revTPSS run on Nb₃As (Pm3̄n) finished: formation energy from the elements = -0.45 eV atom⁻¹
LDA run on Ga2PAs (Cm) finished: formation energy from the elements = -0.36 eV atom⁻¹
r²SCAN run on ScHfO (P4/nmm) finished: formation energy from the elements = -2.07 eV atom⁻¹
GGA-PBEsol run on Ta₂WVC₂ (Pm) finished: formation energy from the elements = -0.50 eV atom⁻¹
r²SCAN run on ScTeBr (C2/m) (remark: doubtful: it includes the strain energy of another functional's geometry) finished: formation energy from the elements = -1.63 eV atom⁻¹
GGA-PBEsol run on HgGa₄Sb₄S (R3m) finished: formation energy from the elements = -0.16 eV atom⁻¹
HSE run on Ga₃AlN₂P₂ (P3m1) (remark: doubtful: it includes the strain energy of another functional's geometry) finished: formation energy from the elements = -0.33 eV atom⁻¹
r²SCAN run on Y₄Ir₃Pd (P4/mmm) finished: formation energy from the elements = -0.91 eV atom⁻¹
r²SCAN run on Sr₄S₃Se (Pm3̄m) finished: formation energy from the elements = -2.45 eV atom⁻¹
r²SCAN run on Ta₂PtAl₃ (P6₃/mmc) finished: formation energy from the elements = -0.70 eV atom⁻¹
r²SCAN run on BaAg₂MoS₄ (I222) (remark: not the ground state) finished: formation energy from the elements = -0.89 eV atom⁻¹
AM05 run on Cd₂Zn₄Se₄STe (P1) (remark: doubtful: it includes the strain energy of another functional's geometry) finished: formation energy from the elements = -0.60 eV atom⁻¹
MS-B86bl run on CoPt₃Si₈ (Pm3̄m) finished: formation energy from the elements = -0.44 eV atom⁻¹
r²SCAN run on HgBiOTe (C2) finished: formation energy from the elements = -0.59 eV atom⁻¹
mBEEF run on BaZrPt (P4/nmm) finished: formation energy from the elements = -0.78 eV atom⁻¹
SOGGA run on Zn5S2Se3 (Imm2) finished: formation energy from the elements = -0.68 eV atom⁻¹